Bi₄BaO₆Cl₂ [I4/mmm] | mBEEF | electronic DOS in a window of about ±0.4 eV centered on the Fermi energy 0.127 states/eV per atom
MoTaS₃Se [R3m] | HSE06+D3(BJ) | electronic DOS in a window of about ±0.4 eV centered on the Fermi energy 0.306 states/eV per atom
Sn₄Pb₂SSe₅ [P1], Se-site Cl (site 3 of 5), 1 in 10 | LDA | substitutional energy -0.31 eV
AuNiSr₂N [P4/mmm], neutral H at an interstitial site, 30-atom cell, from the pure elements | PBEsol | E_form -0.05 eV